Computed values

We ran rev-vdW-DF2 on the band of the antisymmetric Mo-Cl stretch of Cl bonded to Mo (one mode per cell) at the reacting site after the step O-MoCl4* + N2H4 → O-MoCl3(NHNH2)* + HCl (earlier: MoCl5 binds at O-H and loses Cl as HCl) on α-cristobalite SiO2(101) slab bearing 4.9 single silanols (≡Si-OH) per square nanometer of surface (cell area 1.6 nm²) (remark: the product may have lower forms) and found that its average interatomic distance in the bonds that stretch is 2.266 angstrom.
When Y replacing Al paired with Zr replacing Al in sapphire (Al2O3) (ground-state configuration in each charge state) is calculated with DD-r2SCAN (remark: the supercell may bias an open shell's anisotropy; not checked against measurements), the slope of the defect formation energy versus biaxial strain in the (001) plane (tensile positive) for charge state 0 is -872 meV/% and the strain coefficient of the formation energy for uniaxial stress along [100], tension positive, charge state q = 0 is -308 meV/%.
We ran RPBE on PBEsol geometries on interstitial F at the 1/2⟨110⟩ 60° dislocation in Pt [Fm-3m] (Burgers vector 1/2⟨110⟩, line along ⟨110⟩, glide plane (111), one defect per 8.3 Å of line) (remark: the same calculation in r2SCAN missed its lab check in other metals) and found that its binding energy to the dislocation (positive = attractive) is 2.57 eV.
When the recoil ejection of Si from the surface of 4H-SiC(000-1):H, one H per outermost C atom (single trajectory, Si bonded to 4 C atoms of the slab and 1.70 Å lower than the highest atom, given 17.81 eV of kinetic energy along the outward normal, 0.98 nm² supercell, T = 0 K) is calculated with r2SCAN molecular dynamics, the silicon height increase Δh at 4.98 fs is 0.54 angstrom, the silicon height increase Δh at 10.49 fs is 1.07 angstrom, the silicon height increase Δh at 15.54 fs is 1.52 angstrom, the silicon height increase Δh at 22.23 fs is 2.05 angstrom, the silicon height increase Δh at 30.23 fs is 2.57 angstrom and the silicon height increase Δh at 39.55 fs is 3.03 angstrom.
When a surface Mg atom (bonded to 4 O, and to F of the adsorbate; level with the adsorbate-free surface's top heavy atom; one of 3 alike) beside reacted XeF2 (split into Xe (with no bond to the surface) and 2 × F (on Mg)) on clean MgO(100) (areal coverage of 0.71 per square nanometer) is calculated with r2SCAN ΔSCF on r2SCAN+rVV10 geometries (remark: its lab check passed, but had no case like this; other products may be lower), the E_B(Mg 2p3/2) − E_B(substrate Mg 2p3/2) is 1.10 eV, the Mg 2p3/2 CLS in the initial-state approximation, relative to the substrate peak is 0.81 eV and the Mg 2p3/2 final-state shift vs. the substrate line is 0.29 eV.
When the gas-phase ion-pair formation e⁻ + Mg(OH)(acac) → Mg(OH)⁺ + acac⁻ + e⁻ (acac: acetylacetonato) is calculated with B2GP-PLYP-D3(BJ)//ωB97X-D3(BJ) (remark: not checked against measurements), the thermodynamic energy threshold E_thr at 0 K is 9.91 eV.
When a C atom (bonded to 3 H and N; one of 2 alike) of intact adsorbed SiMe3(NMe2) on fluorinated wurtzite ZnO(10-10) (F coverage 11.9 nm⁻²) (areal coverage of 0.75 per square nanometer) is calculated with r2SCAN+rVV10 (remark: the surface is metastable, as it has a lower form; a bond of the surface opens), the bond distance R(C–H) is 1.09 angstrom, the bond distance R(C–N) is 1.49 angstrom and the height above the topmost non-hydrogen atom of the adsorbate-free surface is 2.0 angstrom.
We ran DFT (PBEsol) on randomly distributed substitutional W on Ir sites in cubic Ir [Fm-3m, cubic] (concentration of 2.9 per 100 host sites) and found that its minimum W–W nearest-neighbor distance is 2.82 angstrom, its shortest W–Ir distance is 2.64 angstrom and its minimum Ir–Ir nearest-neighbor distance is 2.67 angstrom.
We ran hybrid DFT (HSE06) on a regular Si-O bond near the interface of SiO2 on the polar faces of 4H-SiC (model 4) (1.4 Å into the amorphous SiO2 from interface 1, the Si face, (0001), of 4H-SiC against SiO2, total charge 0, reaction: Si-O + H2 → Si-H + H-O) (remark: one path at one site in one model; not checked against measurements) and found that its energy of the initial state with respect to the neutral site plus free H2 is 0.05 eV, its apparent activation energy relative to the separated neutral site and gas-phase H2 is 2.37 eV and its relative energy of the final state (zero: separated neutral site and H2 gas molecule) is 1.43 eV.
We ran optB88-vdW//rev-vdW-DF2 on the reaction Rh(cyclo[CH2CH2CHCHCH2CHCHCH])(Cp)* → Rh(Cp)* + cyclo[CH2CH2CHCHCH2CHCHCH]* on Rh(100) (remark: the same calculation in rev-vdW-DF2 missed its lab check; an adsorbate's ring lies on the surface, and has nearly left its metal; close to its periodic image, so may depend on the cell's size; DFT didn't follow the whole path; an earlier saddle may be higher) and found that its E_a from the adsorbed reactant is 0.44 eV.
We ran G0W0@ωB97X-D3(BJ)//ωB97X-D3(BJ) on gaseous Lu(OH) (name: hydroxolutetium) (remark: not checked against measurements) and found that its BE of occupied level 1 (levels counted from the highest, degeneracies grouped) is 6.5 eV, its BE of occupied level 2 (levels counted from the highest, degeneracies grouped) is 11.7 eV, its BE of occupied level 3 (levels counted from the highest, degeneracies grouped) is 15.9 eV, its BE of occupied level 4 (levels counted from the highest, degeneracies grouped) is 16.8 eV, its BE of occupied level 5 (levels counted from the highest, degeneracies grouped) is 17.0 eV and its BE of occupied level 6 (levels counted from the highest, degeneracies grouped) is 29.5 eV.
We ran r2SCAN molecular dynamics on the recoil ejection of F from the surface of clean Al(100) surface after addition of 25.1 F/nm² (PKA: outermost F with 2 F–Al bonds to the surface, direction: outward normal, cell: 1.27 nm², temperature: 0 K) (remark: not checked against measurements; the fragment may still share charge with the slab where its flight was stopped) and found that its estimated final outward KE of ejected F following a recoil of 9.64 eV is 0.12 eV.